{"compound": "Y2Mo3O12", "space_group": "C2/c", "method": "r²SCAN", "avg. Bader vol. (Y) [Å^3]": 12.2, "avg. Bader vol. (Mo) [Å^3]": 9.6, "avg. Bader vol. (O) [Å^3]": 14.3}
{"compound": "PbAcO2Br", "space_group": "I4mm", "method": "r2SCAN+rVV10", "energy separation between the two highest valence bands [eV]": 0.82}
{"compound": "SrFeGe2", "space_group": "P21/m", "method": "r²SCAN", "mean Bader effective charge QB of Sr [e]": 1.35, "mean Bader effective charge QB of Fe [e]": 0.20, "mean Bader effective charge QB of Ge [e]": -0.78}
{"compound": "AlPd6Mn", "space_group": "P4/mmm, No. 123", "method": "r²SCAN", "real part of the dielectric function at 633 nm": -1.1, "imaginary part of the relative permittivity at 633 nm": 23}
{"compound": "Ga3CuSr3", "space_group": "C2/m, No. 12", "method": "r²SCAN", "resistivity–mean free path product along the worst axis [×10⁻¹⁶ Ω m²]": 65.5}
{"compound": "UNa2O2Se2", "space_group": "C2/m, No. 12", "method": "r²SCAN", "energy separation between the two highest valence bands [eV]": 0.42}
{"compound": "SnCoY3", "space_group": "P21/m, No. 11", "method": "r²SCAN", "Co–Co nearest-neighbor distance [Å]": 2.27, "minimum Y–Co interatomic distance [Å]": 2.71, "minimum Y–Sn interatomic distance [Å]": 3.19}
{"compound": "SrCaO2", "space_group": "P4/mmm", "method": "r²SCAN", "bulk modulus divided by modulus of rigidity": 1.51, "compressional wave velocity [km s⁻¹]": 6.76, "transverse sound velocity [km s⁻¹]": 4.01, "mean sound velocity vm [km s⁻¹]": 4.44, "TD [K]": 529, "minimum lattice thermal conductivity [W/(m K)]": 1.3}
{"compound": "RhF5", "space_group": "C2/c, No. 15", "method": "r2SCAN+rVV10", "heat of formation [eV atom⁻¹]": -1.51}
{"compound": "ordered CuTe0.5Se0.5S", "space_group": "Cmc21, No. 36", "method": "r²SCAN", "3d orbital population per Cu atom (occupied states)": 9.7, "centre of gravity of the occupied Cu 3d states with respect to the top of the valence band [eV]": -2.39, "5s orbital population per Te atom (occupied states)": 1.9, "centre of gravity of the occupied Te 5s states with respect to the top of the valence band [eV]": -12.45, "5p orbital population per Te atom (occupied states)": 3.4, "4p orbital population per Se atom (occupied states)": 4.6}
{"compound": "GaAgP2O7", "space_group": "P21/c, No. 14", "method": "r²SCAN", "heat of formation [eV atom⁻¹]": -2.05}
{"compound": "Cu3Sm3Sb4", "space_group": "I-43d, No. 220", "method": "r²SCAN", "minimum Cu–Sb interatomic distance [Å]": 2.68, "minimum Sm–Cu interatomic distance [Å]": 2.96}